{"compound": "CaRhSi", "space_group": "P4/nmm", "method": "MACE-MPA-0 (machine-learned potential)", "bulk modulus [GPa]": 76}
{"compound": "NaCu3ZrSe2S2", "space_group": "Cmm2", "method": "HSE", "remark": "doubtful: the cell is unstable against strain in DFT", "bulk modulus [GPa]": 40}
{"compound": "Cd3Zn3Te3SSe2", "space_group": "Cm", "method": "GGA-PBEsol", "bulk modulus [GPa]": 51}
{"compound": "Ru4Rh3Ni", "space_group": "P-6m2", "method": "MACE-MPA-0 (machine-learned potential)", "bulk modulus [GPa]": 300}